PBEsol+SOC gives Ta3V3Si2Ge (P-6) (remark: doubtful: it includes the strain energy of another functional's geometry) a mixing energy relative to TaVGe and TaVSi in the P-62m structure of -11.84 meV per atom.

HSE06 gives Mo2O3 (R-3c) (remark: doubtful: it includes the strain energy of another functional's geometry) a formation energy per atom of -1.72 eV per atom.

EAM (force field) gives MgTiNi (P4/nmm) a minimum optical phonon frequency ω_min at the Γ point (imaginary modes negative) of 104.2 cm^-1.

HISS gives a (10-10) slab of WCr2 (P63/mmc) (4.1 Å film) an E_vac − EF of 4.91 eV.

r²SCAN+D3(BJ)-ATM predicts that V_Y^{×} (site 1 of 2) in YScN2 (C2/m) (32-atom cell, from the pure elements) (remark: doubtful: it includes the strain energy of another functional's geometry) has a formation energy of 9.66 eV.

PBEsol predicts that V_O^{×} in AmOCl (P4/nmm) (24-atom cell) has a net spin magnetisation per cell of 50 Bohr magnetons and a max. atomic spin moment ms of 5.430 Bohr magnetons.

HSE06 gives a (0 1 0) slab of ordered K0.6Na0.4I (Immm) (6.8 Å film) a mean distance to the closest neighbouring atom of 3.329 Å, a distance between the top and bottom atomic planes of the slab of 4.126 Å and a minimum atomic pair distance r_min of 3.157 Å.

LDA predicts that LaYAl2 (P4/mmm) has a DOS near EF (about ±0.2 eV) of 0.420 states/eV per atom and a mean carrier speed at the Fermi energy of 4.651 10⁵ m/s.

mBEEF predicts that V_Zr^{×} (8-fold site) in Ni2Zr3Ge4 (C2/m) (27-atom cell, from the pure elements) (remark: doubtful: it includes the strain energy of another functional's geometry) has a formation energy of 2.73 eV.

HSE06 gives a (11-20) slab of Pb2CdSnSe4 (R3m) (8.4 Å film) a CBM depth below vacuum of 3.40 eV.

PET-OMat-S (machine-learned potential) gives W4B3 (C2/m) a minimum optical phonon frequency ω_min at the Γ point (imaginary modes negative) of 129.2 cm^-1.

HSE06 predicts that a neutral C interstitial in Nb2CSe2 (P-3m1) (35-atom cell, from the pure elements) (remark: doubtful: it includes the strain energy of another functional's geometry) has a formation energy of 3.78 eV.